{"formula": "Na₂CdBr₄", "sg": "Cmmm, #65", "xc": "PBEsol+D3(BJ)", "remark": "without LO-TO splitting", "ω_max(Γ) [1/cm]": 207}
{"formula": "ZrSeTe", "sg": "C2/m, #12", "case": "+0.8% strain applied along the [100] axis", "xc": "r2SCAN+rVV10", "DOS within ~0.2 eV of EF [states/eV per atom]": 0.084, "strain energy per atom [meV per atom]": 0.190, "uniaxial tensile stress (negative in compression) [GPa]": 0.241}
{"formula": "PbSbO₂I", "sg": "Cmcm, #63", "xc": "DFT (r2SCAN)", "mean high-frequency relative permittivity": 6.197, "polarization-averaged long-wavelength refractive index": 2.489}
{"formula": "K₃MgCdBiO₆", "sg": "C2, #5", "xc": "DFT-PBEsol", "VRH shear modulus G [GPa]": 45.02, "modulus of elasticity (Hill average) [GPa]": 114.5, "Poisson's ratio (Hill)": 0.272, "polycrystalline longitudinal sound velocity [km s⁻¹]": 5.166, "transverse elastic wave velocity in the polycrystal [km s⁻¹]": 2.891}
{"formula": "Zr₂GaSb₃", "sg": "P4̄m2, #115", "xc": "DFT (r2SCAN)", "a-axis lattice constant [Å]": 3.933, "c lattice constant [Å]": 8.769, "density ρ [g cm⁻³]": 7.559, "nearest-neighbor distance averaged over all atoms [Å]": 2.916, "d_min(Sb–first shell) [Å]": 2.781, "distance from Sb to its farthest first-shell neighbor [Å]": 3.447}
{"formula": "Bi2SiO5", "sg": "Cmc21", "case": "-2% uniaxial strain along [100]", "xc": "optB88-vdW", "average volume per atom [Å^3/atom]": 14.3}
{"formula": "Pd2NiAl3", "sg": "P4/mmm", "xc": "vdW-DF-C09", "enthalpy of formation [eV per atom]": -0.79}
{"formula": "Co₂GeS₄", "sg": "I4̄2m, #121", "xc": "TM", "calculated direct band gap [eV]": 0.991}
{"formula": "LaRu2Ga2", "sg": "I4/mmm", "xc": "r2SCAN+SOC", "calculated band gap Eg [eV]": 0.00}
{"formula": "La₅TiAl₂C₂", "sg": "I4/mmm, #139", "xc": "PET-MAD-S 1.6 (machine-learned potential)", "bulk modulus K [GPa]": 65}
{"formula": "Hg2Mn3S2Te3", "sg": "R3m", "case": "on the lattice of Hg2Zn3S2Te3", "xc": "DFT-PBEsol", "DOS within ~0.2 eV of EF [states/eV per atom]": 0.371, "spin polarization near the Fermi level [%]": -46.86, "largest atomic spin magnetic moment [Bohr magnetons]": 4.304}
{"formula": "Ca2PtNiGe2", "sg": "P-4m2", "xc": "DFT (r2SCAN)", "density ρ [g cm⁻³]": 6.584, "nearest-neighbor distance averaged over all atoms [Å]": 2.680, "a-axis lattice constant [Å]": 4.246, "c lattice constant [Å]": 6.702, "average Pt-site bond length (4 nearest neighbors) [Å]": 2.507}